Simulation summary

Calculations on an In atom (bonded to 5 O at 2.03 to 2.20 Å) in amorphous InGaZnO4 of low density (4.75 g/cm³) (defect-free, quenched sample 2) with r²SCAN with semicore states (remark: such values missed their lab check, which had only other elements; a learned potential made the glass) yield a C_Q (e²qQ/h) of ¹¹⁵In of -293 MHz.